Calculated properties

r²SCAN run on Cs2PoF6 (P-3m1, No. 164) finished: elastic constant (C11) = 39.2 GPa, elastic constant (C12) = 17.4 GPa, elastic constant (C13) = 16.9 GPa, elastic constant (C33) = 30.8 GPa, elastic constant (C44) = 14.2 GPa, elastic constant (C14) = -1.7 GPa
r2SCAN+U run on LiFeF4 (C2/c, No. 15) finished: elastic constant (C46) = 0.3 GPa
r2SCAN+rVV10 run on Pt2SbTe (R3m, No. 160) finished: elastic constant (C11) = 114 GPa, elastic constant (C12) = 75.7 GPa, elastic constant (C13) = 51.9 GPa, elastic constant (C33) = 85.2 GPa, elastic constant (C44) = 23.4 GPa, elastic constant (C14) = 5.7 GPa
r²SCAN run on Ca2(CN2)F2 (P-3m1, No. 164) finished: elastic constant (C11) = 118 GPa, elastic constant (C12) = 49.0 GPa, elastic constant (C13) = 61.7 GPa, elastic constant (C33) = 160 GPa, elastic constant (C44) = 8.0 GPa, elastic constant (C14) = -2.6 GPa
r2SCAN+rVV10 run on Hg2SiF5 (Cm, No. 8) finished: elastic constant (C46) = 2.6 GPa
r2SCAN+rVV10 run on C14H24Cu2O18 (P-1, No. 2) finished: elastic constant (C44) = 13.1 GPa, elastic constant (C55) = 14.6 GPa, elastic constant (C66) = 8.5 GPa, elastic constant (C14) = -1.2 GPa, elastic constant (C15) = -2.3 GPa, elastic constant (C16) = -3.0 GPa
r²SCAN run on Ca7Rh2Au2 (Imm2, No. 44) finished: elastic constant (C11) = 66.3 GPa, elastic constant (C12) = 37.9 GPa, elastic constant (C13) = 37.3 GPa, elastic constant (C22) = 62.6 GPa, elastic constant (C23) = 26.0 GPa, elastic constant (C33) = 63.1 GPa
r²SCAN run on CaTa6C3S6 (C2/m, No. 12) finished: elastic constant (C46) = 1.4 GPa
r2SCAN+rVV10 run on La4N2Te3 (C2/m) finished: elastic constant (C44) = 25.5 GPa, elastic constant (C55) = 23.7 GPa, elastic constant (C66) = 26.7 GPa, elastic constant (C15) = 3.1 GPa, elastic constant (C25) = 5.4 GPa, elastic constant (C35) = 6.6 GPa
r2SCAN+U run on Ba2Cu2NiF12 (P-1, No. 2) finished: elastic constant (C44) = 34.7 GPa, elastic constant (C55) = 37.8 GPa, elastic constant (C66) = 32.0 GPa, elastic constant (C14) = -4.1 GPa, elastic constant (C15) = 3.8 GPa, elastic constant (C16) = 9.2 GPa
r²SCAN run on MgAg7Zn4 (P-1) finished: elastic constant (C11) = 134 GPa, elastic constant (C12) = 71.8 GPa, elastic constant (C13) = 75.7 GPa, elastic constant (C22) = 164 GPa, elastic constant (C23) = 57.3 GPa, elastic constant (C33) = 167 GPa
r²SCAN run on CaAuF6 (P-1, No. 2) finished: elastic constant (C24) = -0.1 GPa, elastic constant (C25) = 1.7 GPa, elastic constant (C26) = -5.8 GPa, elastic constant (C34) = -20.0 GPa, elastic constant (C35) = -3.9 GPa, elastic constant (C36) = -2.0 GPa
r²SCAN run on Cr2P3 (C2/m) finished: elastic constant (C46) = -14.9 GPa
r²SCAN run on Sc4PS2 (Cmcm, No. 63) finished: elastic constant (C44) = 30.7 GPa, elastic constant (C55) = 52.8 GPa, elastic constant (C66) = 84.6 GPa
r²SCAN run on TiAuZnAl (Pmmm, No. 47) finished: elastic constant (C11) = 170 GPa, elastic constant (C12) = 104 GPa, elastic constant (C13) = 92.2 GPa, elastic constant (C22) = 204 GPa, elastic constant (C23) = 97.9 GPa, elastic constant (C33) = 199 GPa
r2SCAN+rVV10 run on Ba8AuN2 (C2/m, No. 12) finished: elastic constant (C46) = 1.0 GPa